## CrRh8Pt2 in C2/m, no. 12
r2SCAN results
Cr magnetic moment: 2.51 μB
Pt magnetic moment: -0.13 μB

## Mg5Ga4Bi in P4/mmm
r2SCAN results
ΔH_f: -0.09 eV atom⁻¹

## Ce4AuN4Br3 in Amm2, no. 38
r2SCAN results
hull distance: 55 meV per atom
cohesive energy of the solid: 5.27 eV atom⁻¹
crystal density: 7.21 g/cm^3
ΔH_f (incl. SOC): -1.727 eV atom⁻¹

## Ba2Mg6ZnIn in R-3m, no. 166
r2SCAN results
Mg–Zn nearest-neighbor distance: 2.61 Å
Mg–In nearest-neighbor distance: 2.93 Å
Ba–Mg nearest-neighbor distance: 3.84 Å